Computed values

According to r2SCAN, oxygen vacancy with 2 incorporated fluorine atoms near the interface of monoclinic HfO2(001) on amorphous SiO2 (d = 0.2 Å from interface 1 into m-HfO2) (remark: one site in one model; includes a wider rearrangement of the stack; the same calculation in HSE06 missed its lab check) has a transition level above valence band of monoclinic HfO2 (0/-2) of 4.50 eV.